Relaxed structures from a DFT study of the reaction Ge-O-H* + GaMe3 → Ge-O-GaMe2* + CH4 (next cycle's ligand exchange; following O-H* + GeCl4 → O-GeCl3* + HCl and then O-GeCl3* + H2O → O-GeCl2(OH)* + HCl and then O-GeCl2(OH)* + H2O → O-GeCl(OH)2* + HCl and then O-GeCl(OH)2* + H2O → O-Ge(OH)3* + HCl; the grafted Ge is bonded to one O of the surface) on α-cristobalite SiO2(101) with 4.9 single silanols per nm²

They can include metastable forms, forms that only their symmetry keeps from distorting, and reference structures, such as a clean host or a free molecule. Many lattices were held, and may come from another functional. Learned potentials proposed many of the starting structures, and made any amorphous part.

A slab (1 Ge, 18 H, 67 O and 32 Si atoms), relaxed in r2SCAN+rVV10 with the first 40 atoms held:
118
Lattice="12.8567 0 0 -2.0524 12.6918 0 0 0 27.5" pbc="T T F"
H 7.08 2.814 6
H 3.353 5.987 6
H -0.375 9.16 6
H 8.755 12.333 6
H 1.73 0.184 6.474
H 10.859 3.357 6.474
H 7.132 6.53 6.474
H 3.405 9.703 6.474
O 5.86 1.102 7.332
O 2.133 4.275 7.332
O 11.262 7.448 7.332
O 7.535 10.621 7.332
Si 6.589 2.542 7.355
Si 2.862 5.715 7.355
Si -0.866 8.888 7.355
Si 8.264 12.061 7.355
Si 2.254 0.294 7.843
O 9.266 0.518 7.774
Si 11.383 3.467 7.843
O 5.539 3.691 7.774
Si 7.656 6.64 7.843
O 1.812 6.864 7.774
Si 3.929 9.813 7.843
O 10.942 10.037 7.774
O 0 2.816 7.898
O 9.129 5.989 7.898
O 5.402 9.162 7.898
O 1.675 12.335 7.898
Si 5.232 0.017 8.345
O 2.383 1.84 8.29
Si 1.505 3.19 8.345
O 11.512 5.013 8.29
Si 10.634 6.363 8.345
O 7.785 8.186 8.29
Si 6.907 9.536 8.345
O 4.058 11.358 8.29
O 7.806 2.577 8.414
O 4.078 5.75 8.414
O 0.351 8.923 8.414
O 9.48 12.096 8.414
Si 5.383 4.897 8.846
Si 10.774 11.237 8.848
Si 9.104 1.718 8.852
O 10.41 2.671 8.867
O 6.682 5.855 8.863
Si 1.651 8.063 8.853
O 2.951 9.024 8.866
O -0.773 12.187 8.87
O 1.541 3.794 9.844
O 10.687 7.024 9.813
O 6.94 10.208 9.812
O 5.21 0.61 9.851
O 8.889 1.148 10.347
O 5.233 4.327 10.348
O 1.479 7.457 10.341
O 10.52 10.648 10.329
O 9.327 5.29 11.21
O 5.481 8.546 11.191
Si 4.633 0.447 11.35
Si 0.924 3.564 11.317
Si 10.049 6.737 11.26
Si 6.293 9.943 11.259
O 0.165 2.137 11.353
O 1.759 11.754 11.49
O -0.108 4.765 11.64
O 8.983 7.897 11.612
O 5.282 11.14 11.648
O 3.669 1.694 11.705
Si 11.076 10.79 11.839
Si 9.461 1.324 11.854
Si 5.775 4.589 11.853
Si 1.989 7.674 11.865
O -0.309 10.138 11.918
O 10.925 0.667 11.97
O 7.232 3.943 12.094
O 3.469 7.066 12.09
O 5.907 6.161 12.196
O 2.103 9.246 12.208
O 9.601 2.881 12.261
Si 5.003 7.493 12.332
O -1.623 12.341 12.272
O 5.865 0.499 12.399
Si 12.446 1.027 12.387
O 2.096 3.64 12.434
Si 8.787 4.272 12.357
O 11.217 6.787 12.378
O 7.466 9.923 12.372
Si 1.175 10.552 12.407
Si 8.765 9.035 12.745
Si 3.465 2.867 12.808
O 4.72 3.877 12.838
Si -0.33 5.918 12.759
O 0.957 6.894 12.838
O 10.06 10.003 12.828
Si 5.101 12.289 12.772
O 8.45 0.553 12.855
O 9.007 4.97 13.814
O 5.205 8.188 13.794
O 12.568 1.624 13.89
O 1.181 10.917 13.967
H 6.108 8.154 14.146
H 9.912 4.932 14.16
O -0.711 5.242 14.193
O 8.391 8.331 14.166
O 4.789 11.619 14.23
O 3.284 2.282 14.311
H 8.748 7.449 14.327
H 4.9 10.663 14.307
H 0.138 1.036 14.536
H -0.219 4.461 14.468
H 4.023 1.763 14.695
H 2.122 1.189 15.011
H 3.302 12.427 15.136
O 1.764 0.348 15.377
Ge 1.053 11.907 15.386
O 4.567 0.208 15.473
O 0.864 10.752 16.678
H 0.601 11.179 17.5

A slab (3 C, 1 Ga, 1 Ge, 27 H, 67 O and 32 Si atoms), relaxed in r2SCAN+rVV10 with the first 40 atoms held:
131
Lattice="12.8567 0 0 -2.0524 12.6918 0 0 0 27.5" pbc="T T F"
H 7.08 2.814 6
H 3.353 5.987 6
H -0.375 9.16 6
H 8.755 12.333 6
H 1.73 0.184 6.474
H 10.859 3.357 6.474
H 7.132 6.53 6.474
H 3.405 9.703 6.474
O 5.86 1.102 7.332
O 2.133 4.275 7.332
O 11.262 7.448 7.332
O 7.535 10.621 7.332
Si 6.589 2.542 7.355
Si 2.862 5.715 7.355
Si -0.866 8.888 7.355
Si 8.264 12.061 7.355
Si 2.254 0.294 7.843
O 9.266 0.518 7.774
Si 11.383 3.467 7.843
O 5.539 3.691 7.774
Si 7.656 6.64 7.843
O 1.812 6.864 7.774
Si 3.929 9.813 7.843
O 10.942 10.037 7.774
O 0 2.816 7.898
O 9.129 5.989 7.898
O 5.402 9.162 7.898
O 1.675 12.335 7.898
Si 5.232 0.017 8.345
O 2.383 1.84 8.29
Si 1.505 3.19 8.345
O 11.512 5.013 8.29
Si 10.634 6.363 8.345
O 7.785 8.186 8.29
Si 6.907 9.536 8.345
O 4.058 11.358 8.29
O 7.806 2.577 8.414
O 4.078 5.75 8.414
O 0.351 8.923 8.414
O 9.48 12.096 8.414
Si 9.106 1.719 8.849
Si 5.381 4.897 8.847
Si 1.647 8.062 8.848
Si 10.776 11.238 8.846
O 10.41 2.672 8.867
O 6.682 5.852 8.865
O 2.951 9.021 8.868
O -0.772 12.19 8.869
O 5.229 0.622 9.847
O 1.558 3.804 9.838
O 10.662 7.016 9.821
O 6.944 10.181 9.826
O 8.903 1.134 10.341
O 5.213 4.325 10.346
O 1.438 7.447 10.326
O 10.543 10.656 10.331
Si 4.659 0.414 11.341
O 0.174 2.127 11.309
Si 0.936 3.552 11.303
O 9.325 5.299 11.26
Si 10.055 6.743 11.29
O 5.536 8.507 11.252
Si 6.335 9.911 11.292
O 1.824 11.694 11.431
O -0.104 4.736 11.64
O 3.662 1.625 11.726
O 9.013 7.913 11.674
O 5.315 11.107 11.677
Si 9.484 1.317 11.842
Si 5.774 4.552 11.849
Si 1.986 7.621 11.838
Si -1.741 10.807 11.834
O -0.272 10.143 11.911
O 10.949 0.654 11.966
O 7.229 3.89 12.04
O 3.463 6.982 11.986
O 9.62 2.874 12.239
O 5.895 6.114 12.238
O 2.124 9.188 12.207
Si 4.975 7.441 12.333
O -1.571 12.36 12.261
O 5.882 0.465 12.402
Si 12.472 1.029 12.358
O 2.104 3.6 12.425
Si 8.77 4.246 12.364
O 11.252 6.771 12.376
O 7.506 9.909 12.401
Si 1.228 10.519 12.369
O 8.477 0.545 12.846
Si 3.465 2.822 12.805
O 4.733 3.813 12.834
Si -0.318 5.882 12.769
O 0.984 6.842 12.837
Si 8.833 9.063 12.81
O 10.106 10.056 12.838
Si 5.132 12.276 12.774
O 5.109 8.146 13.793
O -0.245 1.664 13.851
O 8.883 4.875 13.853
O 1.281 10.929 13.923
H 9.768 5.04 14.204
O -0.663 5.183 14.198
O 3.274 2.253 14.319
H -0.317 4.296 14.349
O 8.688 8.454 14.297
H -0.611 8.688 14.314
O 4.812 11.645 14.251
H 7.995 7.804 14.445
H 4.406 7.975 14.443
H 5.155 10.763 14.437
H 0.067 1.055 14.534
H 4.049 1.814 14.723
H 2.663 8.807 14.8
H 2.126 1.136 15.05
H 3.399 12.434 15.147
H 2.578 7.088 15.261
Ge 1.16 11.91 15.336
O 1.826 0.276 15.427
H 11.519 7.515 15.411
C -0.827 8.482 15.365
O 4.658 0.203 15.495
C 2.556 8.115 15.642
H 11.312 9.231 15.712
H 3.373 8.258 16.356
Ga 0.786 8.472 16.485
O 1.04 10.699 16.624
H 0.738 11.048 17.47
C 0.649 8.262 18.442
H 0.62 7.2 18.707
H -0.264 8.714 18.844
H 1.511 8.695 18.959

A slab (3 C, 1 Ga, 1 Ge, 27 H, 67 O and 32 Si atoms), relaxed in r2SCAN+rVV10 with the first 40 atoms held:
131
Lattice="12.8567 0 0 -2.0524 12.6918 0 0 0 27.5" pbc="T T F"
H 7.08 2.814 6
H 3.353 5.987 6
H -0.375 9.16 6
H 8.755 12.333 6
H 1.73 0.184 6.474
H 10.859 3.357 6.474
H 7.132 6.53 6.474
H 3.405 9.703 6.474
O 5.86 1.102 7.332
O 2.133 4.275 7.332
O 11.262 7.448 7.332
O 7.535 10.621 7.332
Si 6.589 2.542 7.355
Si 2.862 5.715 7.355
Si -0.866 8.888 7.355
Si 8.264 12.061 7.355
Si 2.254 0.294 7.843
O 9.266 0.518 7.774
Si 11.383 3.467 7.843
O 5.539 3.691 7.774
Si 7.656 6.64 7.843
O 1.812 6.864 7.774
Si 3.929 9.813 7.843
O 10.942 10.037 7.774
O 0 2.816 7.898
O 9.129 5.989 7.898
O 5.402 9.162 7.898
O 1.675 12.335 7.898
Si 5.232 0.017 8.345
O 2.383 1.84 8.29
Si 1.505 3.19 8.345
O 11.512 5.013 8.29
Si 10.634 6.363 8.345
O 7.785 8.186 8.29
Si 6.907 9.536 8.345
O 4.058 11.358 8.29
O 7.806 2.577 8.414
O 4.078 5.75 8.414
O 0.351 8.923 8.414
O 9.48 12.096 8.414
Si 9.105 1.719 8.848
Si 5.381 4.895 8.844
Si 1.649 8.064 8.85
Si 10.776 11.237 8.848
O 10.409 2.673 8.866
O 6.68 5.853 8.864
O 2.952 9.021 8.868
O -0.773 12.19 8.868
O 5.224 0.619 9.849
O 1.56 3.809 9.835
O 10.666 7.018 9.821
O 6.934 10.189 9.823
O 8.903 1.132 10.338
O 5.215 4.3 10.332
O 1.455 7.459 10.336
O 10.547 10.647 10.331
Si 4.656 0.426 11.348
O 0.191 2.136 11.319
Si 0.95 3.561 11.305
O 9.324 5.31 11.26
Si 10.058 6.75 11.29
O 5.528 8.531 11.264
Si 6.328 9.935 11.293
O 1.823 11.707 11.455
O -0.092 4.75 11.635
O 3.668 1.645 11.728
O 9.017 7.924 11.671
O 5.318 11.133 11.687
Si 9.503 1.322 11.83
Si 5.786 4.54 11.827
Si 1.997 7.645 11.848
Si -1.726 10.807 11.83
O 10.966 0.657 11.941
O -0.261 10.136 11.915
O 7.241 3.876 12.021
O 3.471 7.001 12.02
O 9.644 2.881 12.216
O 5.921 6.112 12.167
O 2.134 9.207 12.234
O -1.559 12.361 12.241
Si 5.001 7.429 12.323
O 5.885 0.485 12.402
Si 12.484 1.029 12.36
O 2.121 3.628 12.421
Si 8.778 4.241 12.353
O 11.253 6.777 12.381
O 7.513 9.935 12.389
Si 1.228 10.539 12.406
O 8.501 0.558 12.846
Si 3.476 2.838 12.814
O 4.745 3.832 12.831
Si -0.309 5.891 12.762
O 0.984 6.867 12.846
Si 8.832 9.083 12.794
O 10.124 10.051 12.843
Si 5.138 12.312 12.778
O 8.886 4.855 13.849
O 5.204 8.057 13.813
O -0.262 1.633 13.862
O 1.252 10.937 13.954
H 9.771 4.994 14.208
O -0.642 5.199 14.2
O 3.277 2.287 14.325
H -0.297 4.311 14.349
O 8.657 8.472 14.284
O 4.808 11.716 14.267
H 7.89 7.909 14.43
H 4.467 7.99 14.433
H 0.17 1.05 14.51
H -0.405 8.702 14.534
H 3.997 1.744 14.722
H 5.446 11.11 14.655
H 2.759 9.039 14.895
H 2.125 1.141 14.962
H 10.923 7.945 15.031
H 3.305 12.5 15.147
O 1.762 0.3 15.322
H 2.363 7.367 15.392
C -0.983 8.341 15.386
Ge 1.075 11.891 15.423
O 4.558 0.251 15.487
C 2.654 8.36 15.745
H -0.451 7.527 15.887
H -1.197 9.165 16.07
H 3.6 8.28 16.292
O 0.892 10.834 16.759
Ga 1.312 9.07 16.979
C 0.57 8.4 18.64
H 0.525 7.31 18.657
H -0.433 8.805 18.781
H 1.19 8.732 19.476

A slab (3 C, 1 Ga, 1 Ge, 27 H, 67 O and 32 Si atoms), relaxed in r2SCAN+rVV10 with the first 40 atoms held:
131
Lattice="12.8567 0 0 -2.0524 12.6918 0 0 0 27.5" pbc="T T F"
H 7.08 2.814 6
H 3.353 5.987 6
H -0.375 9.16 6
H 8.755 12.333 6
H 1.73 0.184 6.474
H 10.859 3.357 6.474
H 7.132 6.53 6.474
H 3.405 9.703 6.474
O 5.86 1.102 7.332
O 2.133 4.275 7.332
O 11.262 7.448 7.332
O 7.535 10.621 7.332
Si 6.589 2.542 7.355
Si 2.862 5.715 7.355
Si -0.866 8.888 7.355
Si 8.264 12.061 7.355
Si 2.254 0.294 7.843
O 9.266 0.518 7.774
Si 11.383 3.467 7.843
O 5.539 3.691 7.774
Si 7.656 6.64 7.843
O 1.812 6.864 7.774
Si 3.929 9.813 7.843
O 10.942 10.037 7.774
O 0 2.816 7.898
O 9.129 5.989 7.898
O 5.402 9.162 7.898
O 1.675 12.335 7.898
Si 5.232 0.017 8.345
O 2.383 1.84 8.29
Si 1.505 3.19 8.345
O 11.512 5.013 8.29
Si 10.634 6.363 8.345
O 7.785 8.186 8.29
Si 6.907 9.536 8.345
O 4.058 11.358 8.29
O 7.806 2.577 8.414
O 4.078 5.75 8.414
O 0.351 8.923 8.414
O 9.48 12.096 8.414
Si 9.103 1.719 8.848
Si 5.383 4.896 8.849
O 10.41 2.669 8.868
O 6.682 5.854 8.863
Si 1.65 8.062 8.853
O 2.951 9.023 8.866
Si 10.775 11.238 8.851
O -0.772 12.188 8.869
O 5.229 0.612 9.848
O 1.543 3.812 9.837
O 10.681 7.018 9.816
O 6.937 10.2 9.816
O 8.87 1.14 10.337
O 1.471 7.451 10.338
O 10.532 10.666 10.341
O 5.232 4.325 10.351
O 9.315 5.283 11.213
O 5.493 8.52 11.195
Si 4.636 0.424 11.336
O 0.188 2.104 11.279
Si 0.922 3.547 11.303
Si 10.046 6.727 11.264
Si 6.292 9.924 11.263
O 1.776 11.72 11.441
O 8.988 7.891 11.624
O 3.658 1.66 11.682
O -0.124 4.725 11.658
O 5.274 11.115 11.656
Si 9.448 1.312 11.838
O 10.912 0.645 11.935
Si 5.766 4.566 11.863
Si 1.98 7.653 11.864
Si 11.071 10.808 11.86
O -0.312 10.162 11.957
O 7.227 3.927 12.102
O 3.464 7.053 12.082
O 9.596 2.866 12.247
O 5.891 6.134 12.225
O 2.086 9.222 12.218
Si 12.425 1.05 12.341
Si 4.997 7.475 12.338
O -1.649 12.355 12.316
O 5.854 0.472 12.405
O 2.09 3.605 12.425
Si 8.784 4.258 12.358
O 11.217 6.763 12.378
O 7.465 9.914 12.376
Si 1.191 10.551 12.399
O 8.444 0.54 12.846
Si 3.454 2.824 12.793
O 4.715 3.828 12.838
Si -0.337 5.888 12.771
O 0.957 6.856 12.832
Si 8.766 9.031 12.755
O 10.057 10.003 12.835
Si 5.098 12.271 12.772
O 12.535 1.799 13.775
O 9.015 4.94 13.82
O 5.191 8.18 13.797
O 1.259 10.972 13.943
H 9.925 4.912 14.155
O -0.728 5.243 14.213
H 6.086 8.133 14.163
O 8.391 8.336 14.179
O 4.801 11.614 14.24
O 3.256 2.202 14.283
H 4.927 10.66 14.328
H 8.775 7.471 14.365
H 12.26 1.304 14.561
H -0.213 4.504 14.557
H 4.019 1.745 14.694
H 2.093 1.092 14.977
H 9.947 11.797 15.113
H 3.391 12.438 15.165
Ge 1.178 11.847 15.431
O 4.648 0.194 15.521
O 1.849 0.268 15.463
H 10.841 0.379 15.556
C 9.586 12.421 15.938
H 0.988 2.954 15.951
H 12.246 3.077 16.705
O 0.996 10.656 16.678
H 9.104 11.744 16.65
C 0.385 2.632 16.808
Ga 0.272 0.653 16.891
H 0.576 11.03 17.465
H 0.846 3.051 17.706
H -1.15 11.322 18.414
C -1.04 12.411 18.47
H 0.007 12.671 18.663
H 0.459 0.033 19.361

A slab (3 C, 1 Ga, 1 Ge, 27 H, 67 O and 32 Si atoms), relaxed in r2SCAN+rVV10 with the first 40 atoms held:
131
Lattice="12.8567 0 0 -2.0524 12.6918 0 0 0 27.5" pbc="T T F"
H 7.08 2.814 6
H 3.353 5.987 6
H -0.375 9.16 6
H 8.755 12.333 6
H 1.73 0.184 6.474
H 10.859 3.357 6.474
H 7.132 6.53 6.474
H 3.405 9.703 6.474
O 5.86 1.102 7.332
O 2.133 4.275 7.332
O 11.262 7.448 7.332
O 7.535 10.621 7.332
Si 6.589 2.542 7.355
Si 2.862 5.715 7.355
Si -0.866 8.888 7.355
Si 8.264 12.061 7.355
Si 2.254 0.294 7.843
O 9.266 0.518 7.774
Si 11.383 3.467 7.843
O 5.539 3.691 7.774
Si 7.656 6.64 7.843
O 1.812 6.864 7.774
Si 3.929 9.813 7.843
O 10.942 10.037 7.774
O 0 2.816 7.898
O 9.129 5.989 7.898
O 5.402 9.162 7.898
O 1.675 12.335 7.898
Si 5.232 0.017 8.345
O 2.383 1.84 8.29
Si 1.505 3.19 8.345
O 11.512 5.013 8.29
Si 10.634 6.363 8.345
O 7.785 8.186 8.29
Si 6.907 9.536 8.345
O 4.058 11.358 8.29
O 7.806 2.577 8.414
O 4.078 5.75 8.414
O 0.351 8.923 8.414
O 9.48 12.096 8.414
Si 5.384 4.897 8.844
Si 10.773 11.238 8.846
Si 9.104 1.717 8.852
O 10.41 2.67 8.867
O 6.681 5.856 8.863
Si 1.65 8.063 8.857
O 2.95 9.025 8.866
O -0.772 12.186 8.87
O 1.557 3.792 9.843
O 10.677 7.021 9.816
O 6.939 10.204 9.814
O 5.208 0.603 9.856
O 8.887 1.139 10.345
O 5.241 4.317 10.341
O 10.505 10.662 10.326
O 1.479 7.469 10.351
O 9.33 5.273 11.211
O 5.478 8.54 11.19
O 0.181 2.106 11.32
Si 0.927 3.541 11.305
Si 10.053 6.721 11.268
Si 6.294 9.934 11.261
Si 4.641 0.428 11.356
O 1.788 11.722 11.5
O -0.116 4.73 11.622
O 8.986 7.874 11.642
O 3.665 1.663 11.723
O 5.284 11.13 11.656
Si 9.466 1.308 11.849
Si 5.788 4.583 11.843
Si 11.072 10.789 11.831
Si 1.98 7.652 11.884
O -0.313 10.133 11.874
O 10.932 0.649 11.956
O 7.24 3.93 12.093
O 3.47 7.061 12.093
O 5.913 6.154 12.183
O 9.61 2.863 12.253
Si 5.007 7.483 12.331
O 2.072 9.218 12.274
O -1.62 12.332 12.296
O 5.873 0.496 12.405
Si 12.449 1.022 12.376
O 2.093 3.612 12.433
Si 8.797 4.255 12.36
O 11.229 6.754 12.376
O 7.466 9.906 12.374
Si 1.156 10.538 12.408
Si 3.475 2.864 12.798
O 4.727 3.87 12.822
Si -0.332 5.866 12.762
O 0.966 6.828 12.838
Si 8.77 9.029 12.758
O 10.067 9.991 12.814
Si 5.104 12.28 12.778
O 8.46 0.535 12.856
O 9.02 4.933 13.822
O 5.221 8.166 13.796
O 12.564 1.675 13.857
O 1.082 10.947 13.959
H 6.122 8.113 14.15
H 9.93 4.906 14.157
O -0.709 5.129 14.166
O 8.392 8.366 14.196
O 4.767 11.613 14.234
O 3.32 2.311 14.323
H -0.32 4.26 14.326
H 4.969 10.675 14.343
H 8.865 7.566 14.45
H -0.952 8.61 14.365
H 0.085 1.1 14.544
H 4.085 1.863 14.726
H 2.158 1.292 14.989
H 10.444 11.427 15.037
H 3.265 12.329 15.186
O 1.761 0.467 15.358
C -0.93 8.257 15.399
Ge 0.978 11.963 15.353
H 11.224 7.42 15.483
O 4.555 0.122 15.564
H 0.064 7.851 15.608
H 9.211 10.738 16.082
C 10.237 11.123 16.067
O 0.604 10.793 16.631
Ga -1.411 9.68 16.672
H 10.273 12.006 16.71
H 0.658 11.175 17.517
C -1.227 9.36 18.612
H -0.323 8.791 18.847
H 10.779 8.778 18.98
H -1.214 10.29 19.19

A slab (3 C, 1 Ga, 1 Ge, 27 H, 67 O and 32 Si atoms), relaxed in r2SCAN+rVV10 with the first 40 atoms held:
131
Lattice="12.8567 0 0 -2.0524 12.6918 0 0 0 27.5" pbc="T T F"
H 7.08 2.814 6
H 3.353 5.987 6
H -0.375 9.16 6
H 8.755 12.333 6
H 1.73 0.184 6.474
H 10.859 3.357 6.474
H 7.132 6.53 6.474
H 3.405 9.703 6.474
O 5.86 1.102 7.332
O 2.133 4.275 7.332
O 11.262 7.448 7.332
O 7.535 10.621 7.332
Si 6.589 2.542 7.355
Si 2.862 5.715 7.355
Si -0.866 8.888 7.355
Si 8.264 12.061 7.355
Si 2.254 0.294 7.843
O 9.266 0.518 7.774
Si 11.383 3.467 7.843
O 5.539 3.691 7.774
Si 7.656 6.64 7.843
O 1.812 6.864 7.774
Si 3.929 9.813 7.843
O 10.942 10.037 7.774
O 0 2.816 7.898
O 9.129 5.989 7.898
O 5.402 9.162 7.898
O 1.675 12.335 7.898
Si 5.232 0.017 8.345
O 2.383 1.84 8.29
Si 1.505 3.19 8.345
O 11.512 5.013 8.29
Si 10.634 6.363 8.345
O 7.785 8.186 8.29
Si 6.907 9.536 8.345
O 4.058 11.358 8.29
O 7.806 2.577 8.414
O 4.078 5.75 8.414
O 0.351 8.923 8.414
O 9.48 12.096 8.414
Si 5.382 4.896 8.849
Si 9.104 1.719 8.85
O 10.41 2.67 8.867
O 6.682 5.852 8.863
Si 1.65 8.063 8.854
O 2.952 9.022 8.866
Si 10.774 11.238 8.852
O -0.772 12.187 8.869
O 5.231 0.622 9.845
O 1.55 3.805 9.837
O 10.681 7.015 9.818
O 6.935 10.195 9.817
O 8.886 1.144 10.344
O 1.466 7.463 10.343
O 10.517 10.677 10.344
O 5.219 4.327 10.351
O 9.305 5.277 11.205
O 5.492 8.508 11.195
Si 4.625 0.409 11.325
O 0.174 2.098 11.276
Si 0.919 3.537 11.295
Si 10.041 6.719 11.262
Si 6.288 9.915 11.263
O 1.774 11.696 11.385
O -0.128 4.721 11.627
O 8.982 7.884 11.619
O 3.637 1.635 11.683
O 5.269 11.106 11.652
Si 9.438 1.319 11.856
Si 5.745 4.558 11.867
Si 1.964 7.658 11.874
O -0.325 10.162 11.941
Si 11.057 10.807 11.863
O 10.905 0.663 11.992
O 7.211 3.927 12.095
O 3.45 7.062 12.087
O 5.865 6.124 12.243
O 2.062 9.223 12.249
O 9.579 2.874 12.268
Si 4.985 7.475 12.343
O -1.661 12.351 12.335
O 5.834 0.448 12.404
Si 12.43 1.054 12.359
O 2.079 3.589 12.424
Si 8.764 4.266 12.357
O 11.209 6.75 12.38
O 7.46 9.906 12.376
Si 1.175 10.564 12.381
O 8.423 0.539 12.845
Si 3.437 2.798 12.798
O 4.7 3.801 12.835
Si -0.344 5.867 12.755
O 0.941 6.846 12.831
Si 8.759 9.019 12.754
O 10.047 9.995 12.837
Si 5.084 12.258 12.771
O -0.266 1.83 13.779
O 8.983 4.97 13.811
O 5.18 8.192 13.796
O 1.226 11.068 13.896
H 9.885 4.926 14.164
O -0.713 5.164 14.178
H 6.072 8.136 14.17
O 8.388 8.315 14.175
O 4.801 11.595 14.238
O 3.229 2.175 14.286
H 8.736 7.429 14.334
H 4.909 10.638 14.316
H -0.316 4.301 14.351
H 12.422 1.385 14.618
H 3.993 1.737 14.714
H 2.049 1.056 15.04
H 3.385 12.429 15.175
Ge 1.173 11.844 15.441
O 4.646 0.185 15.538
O 1.824 0.246 15.558
H -0.32 2.72 16.306
H 11.618 1.19 16.459
O 1.036 10.591 16.63
C 12.339 1.857 16.949
H 2.889 2.807 17.223
H 0.491 10.872 17.38
Ga 1.133 0.945 17.551
H 11.822 2.248 17.833
H -1.591 11.116 17.783
H 3.636 1.41 18.015
C 2.729 2.02 17.967
C -1.199 11.89 18.451
H 2.614 2.509 18.94
H -0.321 11.503 18.983
H 10.893 12.035 19.222

A slab (3 C, 1 Ga, 1 Ge, 27 H, 67 O and 32 Si atoms), relaxed in r2SCAN+rVV10 with the first 40 atoms held:
131
Lattice="12.8567 0 0 -2.0524 12.6918 0 0 0 27.5" pbc="T T F"
H 7.08 2.814 6
H 3.353 5.987 6
H -0.375 9.16 6
H 8.755 12.333 6
H 1.73 0.184 6.474
H 10.859 3.357 6.474
H 7.132 6.53 6.474
H 3.405 9.703 6.474
O 5.86 1.102 7.332
O 2.133 4.275 7.332
O 11.262 7.448 7.332
O 7.535 10.621 7.332
Si 6.589 2.542 7.355
Si 2.862 5.715 7.355
Si -0.866 8.888 7.355
Si 8.264 12.061 7.355
Si 2.254 0.294 7.843
O 9.266 0.518 7.774
Si 11.383 3.467 7.843
O 5.539 3.691 7.774
Si 7.656 6.64 7.843
O 1.812 6.864 7.774
Si 3.929 9.813 7.843
O 10.942 10.037 7.774
O 0 2.816 7.898
O 9.129 5.989 7.898
O 5.402 9.162 7.898
O 1.675 12.335 7.898
Si 5.232 0.017 8.345
O 2.383 1.84 8.29
Si 1.505 3.19 8.345
O 11.512 5.013 8.29
Si 10.634 6.363 8.345
O 7.785 8.186 8.29
Si 6.907 9.536 8.345
O 4.058 11.358 8.29
O 7.806 2.577 8.414
O 4.078 5.75 8.414
O 0.351 8.923 8.414
O 9.48 12.096 8.414
Si 5.383 4.896 8.846
Si 10.776 11.24 8.84
Si 9.104 1.717 8.851
O 10.409 2.671 8.867
O 6.682 5.854 8.864
Si 1.652 8.063 8.852
O 2.95 9.026 8.867
O -0.771 12.19 8.87
O 5.22 0.617 9.849
O 1.552 3.804 9.84
O 10.661 7.01 9.824
O 6.943 10.194 9.82
O 8.896 1.119 10.336
O 5.224 4.318 10.344
O 1.483 7.452 10.339
O 10.526 10.654 10.317
O 5.487 8.526 11.201
Si 4.653 0.442 11.348
O 0.152 2.154 11.322
Si 0.926 3.572 11.308
O 9.313 5.312 11.28
Si 10.047 6.753 11.294
Si 6.303 9.92 11.27
O 1.793 11.74 11.478
O -0.097 4.773 11.641
O 3.671 1.671 11.713
O 9.015 7.936 11.667
O 5.289 11.12 11.657
Si 9.478 1.305 11.837
Si 5.784 4.563 11.845
Si -1.749 10.822 11.811
Si 2.006 7.658 11.86
O -0.288 10.14 11.882
O 10.945 0.643 11.96
O 7.231 3.891 12.064
O 3.482 7.04 12.075
O 9.621 2.865 12.214
O 5.923 6.131 12.197
O 2.125 9.233 12.199
O -1.563 12.375 12.227
Si 5.018 7.461 12.335
O 5.883 0.495 12.399
Si 12.463 1.034 12.357
O 2.095 3.619 12.433
Si 8.778 4.237 12.375
O 11.238 6.793 12.387
O 7.461 9.898 12.395
Si 1.196 10.537 12.377
O 8.473 0.534 12.848
Si 3.467 2.856 12.802
O 4.726 3.856 12.836
Si -0.316 5.919 12.768
O 0.972 6.892 12.837
Si 8.808 9.093 12.789
O 10.084 10.088 12.817
Si 5.117 12.279 12.769
O 5.21 8.148 13.8
O -0.263 1.635 13.86
O 8.931 4.827 13.875
O 1.173 10.899 13.943
H 9.829 4.94 14.213
O -0.668 5.232 14.204
H 6.061 8.003 14.234
O 4.785 11.623 14.232
O 3.287 2.273 14.315
O 8.535 8.489 14.265
H 4.98 10.684 14.348
H -0.231 4.401 14.418
H 0.13 1.039 14.515
H -1.106 8.679 14.476
H 4.06 1.83 14.714
H 9.32 8.28 14.794
H 2.356 8.547 14.927
H 2.143 1.19 15.028
H 3.339 12.365 15.141
Ge 1.077 11.907 15.339
O 1.794 0.343 15.395
O 4.61 0.143 15.506
H 2.097 6.908 15.506
C -1.27 8.479 15.538
H 11.147 7.478 15.637
C 2.123 7.957 15.818
H 10.882 9.219 15.936
H 2.944 8.076 16.531
Ga 0.406 8.503 16.606
O 0.817 10.717 16.624
H 0.534 11.098 17.464
C 0.162 8.489 18.569
H -0.071 7.477 18.914
H -0.67 9.127 18.888
H 1.067 8.806 19.096
